DFT results

Compound & Symmetry & Theory & Result \\
\hline
Ca$_2$NiCoN$_2$ & P4$_2$/mnm, no. 136 & r2SCAN meta-GGA & permittivity at 633 nm (ε1) 0.74; permittivity at 633 nm (ε2) 12 \\
CsKCaBr4 & I4mm & r2SCAN+rVV10 shifted to the HSE06 gap & onset of direct absorption at 1 per μm 5.56 eV; calculated onset above band gap 0.18 eV; onset of direct absorption at 10 per μm 6.29 eV; direct absorption at 589 nm 0.00 per μm; efficiency of an ideal solar cell 0.5 μm thick by direct absorption 0.0 % \\
MgHfZnSn & Pmmm, no. 47 & r2SCAN meta-GGA & resistivity times mean free path along worst axis 16.5 ×10⁻¹⁶ Ω m² \\
NaTlTcBr$_6$ & P$\bar{3}$1c, no. 163 & r2SCAN+rVV10 & mean Bader charge (Na) 0.87 e; mean Bader charge (Tl) 0.73 e; mean Bader charge (Tc) 1.44 e; mean Bader charge (Br) -0.51 e \\
Sr2CoRhO6 & C2/m & r2SCAN+U & nearest neighbours (Co–O) 1.89 Å; nearest neighbours (Rh–O) 1.94 Å; nearest neighbours (Sr–O) 2.55 Å \\
BiCl & C2/m & r2SCAN+rVV10 & electron mass (along b) 0.14 m_e; electron mass (at 7° from a) 0.22 m_e; electron mass (at 7° from the normal to the ab plane) 3.0 m_e \\
V$_2$WOs & Fm$\bar{3}$m, no. 225 & r2SCAN meta-GGA & absorption of a small sphere in water (400 to 700 nm) 8.8 μm²/μm³; absorption of a small sphere in water (700 to 1350 nm) 3.9 μm²/μm³ \\
Mg2Rh3Sb2 & R3m & r2SCAN meta-GGA & mean Bader charge (Mg) 1.62 e; mean Bader charge (Rh) -1.08 e; mean Bader charge (Sb) 0.00 e \\
CoIrCuGe & F$\bar{4}$3m, no. 216 & r2SCAN meta-GGA & electrons per atom (filled shells, Ge 4s) 1.4; band centre from the Fermi level (filled shells, Ge 4s) -10.39 eV; electrons per atom (filled shells, Ge 4p) 3.1; band centre from the Fermi level (filled shells, Ge 4p) -5.20 eV \\
Zr6PdN & P-1 & r2SCAN meta-GGA & calculated band gap 0.00 eV \\
Cs3Ag2CdBr9 & P-3m1 & r2SCAN+rVV10 & states at the Fermi level per eV per atom of its element (Ag 4d) 0.44; states at the Fermi level per eV per atom of its element (Cd 4d) 0.020; states at the Fermi level per eV per atom of its element (Br 4p) 0.26 \\
Ti$_4$Ru$_3$Cu & Pmmm, no. 47 & r2SCAN meta-GGA & electrons per atom (filled shells, Ti 3d) 2.8; band centre from the Fermi level (filled shells, Ti 3d) -2.41 eV; electrons per atom (filled shells, Ru 4d) 7.4; band centre from the Fermi level (filled shells, Ru 4d) -2.96 eV; electrons per atom (filled shells, Cu 3d) 9.6; band centre from the Fermi level (filled shells, Cu 3d) -3.48 eV \\